Simulation summary

* ordered Hf0.5Zr0.5O2 (space group Pc), nitrogen substituting for oxygen complexed with tungsten substituting for hafnium, polar orthorhombic phase, Hf and Zr in alternate (001) planes, charge +3, at a 3-fold site of O, C1 symmetry, local vibrational mode: the highest of 2, mainly a stretch of W-N: r2SCAN meta-GGA (remark: its lab check passed, but had no case like this; the structure may be metastable in r2SCAN) harmonic wavenumber 910 cm⁻¹, harmonic vibrational frequency with the defect's ¹⁴N replaced by ¹⁵N 886 cm⁻¹, harmonic vibrational frequency with ¹⁸O substituted for ¹⁶O at an O site 1.46 Å from the defect N atom 908 cm⁻¹